First-principles data

PET-OMAD-S (machine-learned potential) gives a neutral C-on-Au antisite in Ta4AuC2P (P-6m2) (32-atom cell, from the pure elements) a defect formation energy of 3.7 eV.

DFT (PBEsol) gives the neutral Vac$_{\mathrm{Cd}}$ defect (next to 1 S and 3 Se) in MgCdSSe (Pm) (relative to the pure elements, supercell of 32 atoms) a defect formation energy of 3.5 eV.

DFT (LDA) gives the neutral Al$_{\mathrm{P}}$ defect in In$_2$Al$_2$PAs$_3$ (Amm2) (relative to the pure elements, supercell of 32 atoms) (remark: doubtful: it includes the strain energy of another functional's geometry) a defect formation energy of 2.7 eV.

r²SCAN+rVV10 predicts that a neutral O vacancy (site 6 of 6) in RbMnO2 (P-1) (24-atom cell, from the pure elements) (remark: not the ground state; doubtful: the run may have ended in a false, metastable or unconverged electronic or spin state) has a defect formation energy of 4.5 eV.

PET-OMAD-S (machine-learned potential) predicts that the neutral Ta$_{\mathrm{i}}$ defect in Ta$_3$RuSe$_8$ (Cm) (relative to the pure elements, supercell of 24 atoms) (remark: doubtful: it includes the strain energy of another functional's geometry) has a defect formation energy of 0.1 eV.

SevenNet-0 (machine-learned potential) gives the neutral Vac$_{\mathrm{F}}$ defect (site 3 of 3) in Cs$_3$CuF$_6$ (P$\bar{1}$) (relative to the pure elements, supercell of 30 atoms) (remark: doubtful) a defect formation energy of 1.5 eV.

DFT (LDA) predicts that a neutral Zr vacancy (14-fold site) in Zr6CoSn2 (P-62m) (27-atom cell, from the pure elements) (remark: doubtful: it includes the strain energy of another functional's geometry) has a defect formation energy of 3.5 eV.

AM05 predicts that a neutral H interstitial in CsNaPbF6 (P312) (27-atom cell, from the pure elements) (remark: doubtful: it includes the strain energy of another functional's geometry) has a defect formation energy of -0.3 eV.